Computed values

Within r2SCAN+rVV10, Cu2SiTe3 (Imm2) is found to have a particle elongation (Gibbs–Wulff construction) of 1.05, a Wulff shape flatness of 1.05, an area fraction of the dominant facet family in the Wulff shape of 21 %, a surface energy weighted by Wulff facet area fractions of 0.499 J/m2, a formation energy E_f of 5 nm NPs of 0.014 eV per atom and an equilibrium morphology sphericity of 0.94.
Within DFT-r2SCAN, TiNb2C2 (C2/c) is found to have a particle elongation (Gibbs–Wulff construction) of 1.08, a Wulff shape flatness of 1.05, an area fraction of the dominant facet family in the Wulff shape of 59 %, a surface energy weighted by Wulff facet area fractions of 2.152 J/m2, a formation energy E_f of 5 nm NPs of -0.456 eV per atom and an equilibrium morphology sphericity of 0.84.
Ti2AlN (P63/mmc) was studied in r2SCAN+rVV10, where its particle elongation (Gibbs–Wulff construction) equals 1.24, its Wulff shape flatness equals 1, its area fraction of the dominant facet family in the Wulff shape equals 42 %, its surface energy weighted by Wulff facet area fractions equals 2.33 J/m2, its formation energy E_f of 5 nm NPs equals -1.084 eV per atom and its equilibrium morphology sphericity equals 0.94.
Zr6N5 (C2/m) was studied in DFT-r2SCAN, where its particle elongation (Gibbs–Wulff construction) equals 1.02, its Wulff shape flatness equals 1.002, its area fraction of the dominant facet family in the Wulff shape equals 67 %, its surface energy weighted by Wulff facet area fractions equals 1.58 J/m2, its formation energy E_f of 5 nm NPs equals -1.604 eV per atom and its equilibrium morphology sphericity equals 0.81.
epsilon-Ag3Sn (Pmmn) was studied in r2SCAN+rVV10, where its particle elongation (Gibbs–Wulff construction) equals 1.05, its Wulff shape flatness equals 1.01, its area fraction of the dominant facet family in the Wulff shape equals 24 %, its surface energy weighted by Wulff facet area fractions equals 0.988 J/m2, its formation energy E_f of 5 nm NPs equals 0.144 eV per atom and its equilibrium morphology sphericity equals 0.94.
Within DFT-r2SCAN, GeSi7O16 (P3_121) is found to have a particle elongation (Gibbs–Wulff construction) of 1, a Wulff shape flatness of 1.114, an area fraction of the dominant facet family in the Wulff shape of 99 %, a surface energy weighted by Wulff facet area fractions of 1.32 J/m2, a formation energy E_f of 5 nm NPs of -2.703 eV per atom and an equilibrium morphology sphericity of 0.81.
Within DFT-r2SCAN, Fe6AlGe (P4/mmm) is found to have a particle elongation (Gibbs–Wulff construction) of 1, a Wulff shape flatness of 1.05, a surface energy weighted by Wulff facet area fractions of 2.10 J/m2, a formation energy E_f of 5 nm NPs of 0.073 eV per atom and an equilibrium morphology sphericity of 0.96.
Ca2Nd2NiMnO8 (Cmme) was studied in DFT-r2SCAN, where its particle elongation (Gibbs–Wulff construction) equals 1.03, its Wulff shape flatness equals 1.001, its area fraction of the dominant facet family in the Wulff shape equals 25 %, its surface energy weighted by Wulff facet area fractions equals 1.28 J/m2, its formation energy E_f of 5 nm NPs equals -2.732 eV per atom and its equilibrium morphology sphericity equals 0.93.
Within DFT-r2SCAN, ZrPd6Cu (P4/mmm) is found to have a particle elongation (Gibbs–Wulff construction) of 1.04, a Wulff shape flatness of 1, an area fraction of the dominant facet family in the Wulff shape of 44 %, a surface energy weighted by Wulff facet area fractions of 1.726 J/m2, a formation energy E_f of 5 nm NPs of -0.268 eV per atom and an equilibrium morphology sphericity of 0.96.
ThCoSi2 (Cmcm) was studied in DFT-r2SCAN, where its particle elongation (Gibbs–Wulff construction) equals 1.06, its Wulff shape flatness equals 1.027, its area fraction of the dominant facet family in the Wulff shape equals 35 %, its surface energy weighted by Wulff facet area fractions equals 1.67 J/m2, its formation energy E_f of 5 nm NPs equals -0.545 eV per atom and its equilibrium morphology sphericity equals 0.96.
ZrNbO4 (C2/m) was studied in DFT-r2SCAN, where its particle elongation (Gibbs–Wulff construction) equals 1.158, its Wulff shape flatness equals 1.05, its area fraction of the dominant facet family in the Wulff shape equals 30 %, its surface energy weighted by Wulff facet area fractions equals 0.96 J/m2, its formation energy E_f of 5 nm NPs equals -3.045 eV per atom and its equilibrium morphology sphericity equals 0.89.
Within r2SCAN+rVV10, sphalerite-type CdTe is found to have a particle elongation (Gibbs–Wulff construction) of 1, a Wulff shape flatness of 1, a surface energy weighted by Wulff facet area fractions of 0.376 J/m2, a formation energy E_f of 5 nm NPs of -0.414 eV per atom and an equilibrium morphology sphericity of 0.92.
Ba4Ir6O19 (I23) was studied in DFT-r2SCAN (remark: with most of the surface rearranged), where its particle elongation (Gibbs–Wulff construction) equals 1, its Wulff shape flatness equals 1, its area fraction of the dominant facet family in the Wulff shape equals 36 %, its surface energy weighted by Wulff facet area fractions equals 1.082 J/m2, its formation energy E_f of 5 nm NPs equals -1.453 eV per atom and its equilibrium morphology sphericity equals 0.97.
Within DFT-r2SCAN, BaZrN2 (P4/nmm) is found to have a particle elongation (Gibbs–Wulff construction) of 1, a Wulff shape flatness of 1.71, an area fraction of the dominant facet family in the Wulff shape of 43 %, a surface energy weighted by Wulff facet area fractions of 0.90 J/m2, a formation energy E_f of 5 nm NPs of -1.390 eV per atom and an equilibrium morphology sphericity of 0.857.
AgZn2AlTe4 (I-42m) was studied in r2SCAN+rVV10, where its particle elongation (Gibbs–Wulff construction) equals 1, its Wulff shape flatness equals 1.03, its area fraction of the dominant facet family in the Wulff shape equals 52 %, its surface energy weighted by Wulff facet area fractions equals 0.46 J/m2, its formation energy E_f of 5 nm NPs equals -0.354 eV per atom and its equilibrium morphology sphericity equals 0.93.
Rb2Ga2Se3 (C2/m) was studied in r2SCAN+rVV10, where its particle elongation (Gibbs–Wulff construction) equals 1.15, its Wulff shape flatness equals 1.02, its area fraction of the dominant facet family in the Wulff shape equals 53 %, its surface energy weighted by Wulff facet area fractions equals 0.36 J/m2, its formation energy E_f of 5 nm NPs equals -0.976 eV per atom and its equilibrium morphology sphericity equals 0.863.
Within DFT-r2SCAN, Ti3Cu4 (I4/mmm) is found to have a particle elongation (Gibbs–Wulff construction) of 1.05, a Wulff shape flatness of 1, a surface energy weighted by Wulff facet area fractions of 2.113 J/m2, a formation energy E_f of 5 nm NPs of 0.088 eV per atom and an equilibrium morphology sphericity of 0.95.
Sm3RuGa3 (C2/m) was studied in r2SCAN+rVV10, where its particle elongation (Gibbs–Wulff construction) equals 1.05, its Wulff shape flatness equals 1.266, its area fraction of the dominant facet family in the Wulff shape equals 28 %, its surface energy weighted by Wulff facet area fractions equals 1.27 J/m2, its formation energy E_f of 5 nm NPs equals -0.419 eV per atom and its equilibrium morphology sphericity equals 0.92.
Within DFT-r2SCAN, Lu2WO6 (P2/c) is found to have a particle elongation (Gibbs–Wulff construction) of 1.027, a Wulff shape flatness of 1.05, an area fraction of the dominant facet family in the Wulff shape of 42 %, a surface energy weighted by Wulff facet area fractions of 1.08 J/m2, a formation energy E_f of 5 nm NPs of -3.174 eV per atom and an equilibrium morphology sphericity of 0.89.
Within DFT-r2SCAN, Y2Ag7 (Cmcm) is found to have a particle elongation (Gibbs–Wulff construction) of 1, a Wulff shape flatness of 1.035, an area fraction of the dominant facet family in the Wulff shape of 26 %, a surface energy weighted by Wulff facet area fractions of 1.06 J/m2, a formation energy E_f of 5 nm NPs of -0.053 eV per atom and an equilibrium morphology sphericity of 0.97.
Within DFT-r2SCAN, Ni2VGa (Fm-3m) is found to have a particle elongation (Gibbs–Wulff construction) of 1, a Wulff shape flatness of 1, a surface energy weighted by Wulff facet area fractions of 2.074 J/m2, a formation energy E_f of 5 nm NPs of -0.111 eV per atom and an equilibrium morphology sphericity of 0.95.
CaNb2O4 (Pbcm) was studied in r2SCAN+rVV10, where its particle elongation (Gibbs–Wulff construction) equals 1.023, its Wulff shape flatness equals 1.19, its area fraction of the dominant facet family in the Wulff shape equals 27 %, its surface energy weighted by Wulff facet area fractions equals 1.89 J/m2, its formation energy E_f of 5 nm NPs equals -2.787 eV per atom and its equilibrium morphology sphericity equals 0.93.
Within r2SCAN+rVV10, CeAsS (Pnma) is found to have a particle elongation (Gibbs–Wulff construction) of 1.01, a Wulff shape flatness of 1.19, a surface energy weighted by Wulff facet area fractions of 0.809 J/m2 and a formation energy E_f of 5 nm NPs of -1.682 eV per atom.
Within DFT-r2SCAN, Zr5TaSi4 (P4/m) is found to have a particle elongation (Gibbs–Wulff construction) of 1.04, a Wulff shape flatness of 1, a surface energy weighted by Wulff facet area fractions of 2.124 J/m2, a formation energy E_f of 5 nm NPs of -0.597 eV per atom and an equilibrium morphology sphericity of 0.96.